Calculated properties

[r²SCAN ΔSCF on r²SCAN+rVV10 geometries] pristine rhodium (111) substrate, surface Rh atom (bonded to 9 Rh, and to Ga of the adsorbate; level with the adsorbate-free surface's top heavy atom; one of 2 alike) beside reacted GaMe3 (split into CH3Ga (on Rh) and 2 × CH3 (on Rh)), θ = 1.01 nm⁻² (remark: its lab check passed, but had no case like this; other products may be lower): core-level Rh 3d5/2 binding energy (from the Fermi level, calibrated to one measured line) = 306.81 eV, core-level Rh 3d5/2 binding-energy shift (relative to the substrate's own line) = -0.41 eV, initial-state part of the Rh 3d5/2 shift (relative to the substrate's own line) = -0.55 eV, final-state (screening) part of the Rh 3d5/2 shift (relative to the substrate's own line) = 0.14 eV